formula & system & theory & remark & Si 2p3/2 core ionization energy (relative to the vacuum level of the surface with no adsorbate, calibrated using one experimental peak) [eV] & Si 2p3/2 CLS relative to the substrate component [eV] \\
\hline
dried amorphous SiO$_2$ substrate with exposed, strained silicon sites and 1.4 × 10¹⁴ free OH groups per cm² & Si atom (bonded to 3 O and C, and to O of the surface) of intact adsorbed Si(nPr)(OMe)3, coverage 0.69 per nm² & PBEsol ΔSCF on r²SCAN+rVV10 geometries & its lab check passed, but had no case like this; one small patch, and a learned potential made the glass; the surface is metastable, as it has a lower form & 108.45 & -0.12 \\